Computed values

1. β-Si3N4 (space group P63/m), Ti on Si's site next to interstitial H, charge -2, Cs symmetry, local vibrational mode: the 3rd highest of 7: r²SCAN harmonic frequency 1448 cm-1, harmonic vibrational frequency (84-site supercell, single k-point) 1449 cm-1, harmonic wavenumber after ¹⁴N → ¹⁵N isotope substitution at an N site 2.12 Å from the defect H atom 1447 cm-1
2. α-Al2O3(0001) (hydroxylated, bridging OH: 15.3 nm⁻²), band of the O-H stretch of OH bonded to Hf (one mode per cell) at the reacting site after the step O-HfCl3* + H2O → O-HfCl2(OH)* + HCl (earlier: HfCl4 binds at O-H and loses Cl as HCl), 1.4 nm² cell: PBEsol (remark: such values missed their lab check in r2SCAN+rVV10; the product may have lower forms) harmonic vibrational frequency 3753 cm-1
3. quartz (silicon dioxide) (space group P3_221), B_Si-H_i, charge 0, C1 symmetry, local vibrational mode: the highest of 7, mainly a stretch of O-H: RPBE at r2SCAN's lattice harmonic frequency 3653 cm-1
4. Si(100)-(2×1), with one H on each dimer atom, gain peak (mostly the antisymmetric deformation of CH3 bonded to Si) in the infrared difference spectrum (after less before, reacting groups only, field normal to the surface, 20 cm-1 line width) of the step Si-H* + SiMe3(NMe2) → Si-SiMe3* + HNMe2, 1.2 nm² cell: r2SCAN+rVV10 (remark: the product may have lower forms) harmonic vibrational frequency 1439 cm-1